crystal; symmetry; case; method; formation energy [eV]
NiFe; No. 166; Fe_Ni⁰, 32-atom cell, Fe-rich growth conditions; PET-OMat-S (machine-learned potential); 0.16